Task: estimate the r²SCAN result for NbWMn4 in F-43m, cubic.
Answer: permittivity at 633 nm (ε1) 1.9 and permittivity at 633 nm (ε2) 30

Q: What does r²SCAN give for Mg2Sb in P4/nmm, tetragonal?
A: The permittivity at 633 nm (ε1) is 5.0 and the permittivity at 633 nm (ε2) is 14.

Task: estimate the r²SCAN result for ScAg6Zn5 in Cmmm.
Answer: permittivity at 633 nm (ε1) -16 and permittivity at 633 nm (ε2) 22

Task: estimate the r²SCAN result for HfVCo4 in F-43m, cubic.
Answer: permittivity at 633 nm (ε1) -5.6 and permittivity at 633 nm (ε2) 26

Task: estimate the r²SCAN result for Mg7Ag in Fm-3m, cubic.
Answer: permittivity at 633 nm (ε1) -28 and permittivity at 633 nm (ε2) 9.8

Q: What does r²SCAN give for MgNi5B2 in Immm, orthorhombic?
A: The permittivity at 633 nm (ε1) is -10 and the permittivity at 633 nm (ε2) is 19.

Task: estimate the r²SCAN result for CaPdAl3 in P21/m, monoclinic.
Answer: permittivity at 633 nm (ε1) -7.1 and permittivity at 633 nm (ε2) 17

Q: What does r²SCAN give for Ag3In4 in P6/mmm?
A: The permittivity at 633 nm (ε1) is -28 and the permittivity at 633 nm (ε2) is 14.

Task: estimate the r²SCAN result for Sc2Hf2N3 in C2/m, monoclinic.
Answer: permittivity at 633 nm (ε1) 1.7 and permittivity at 633 nm (ε2) 17

Q: What does r²SCAN give for Pt4GaSn in P4/mmm?
A: The permittivity at 633 nm (ε1) is -6.1 and the permittivity at 633 nm (ε2) is 13.

Q: What does r²SCAN give for Pd8Zn2In in Immm, orthorhombic?
A: The permittivity at 633 nm (ε1) is -5.6 and the permittivity at 633 nm (ε2) is 21.

Task: estimate the r²SCAN result for Sc2ZrP3 in Pnma, orthorhombic.
Answer: permittivity at 633 nm (ε1) 7.8 and permittivity at 633 nm (ε2) 8.9